Computed values

TiMo$_{3}$S$_{8}$ in P-6m2
functional: DFT (LDA)
DOS within ~0.4 eV of E$_{F}$: 0.144 states/eV per atom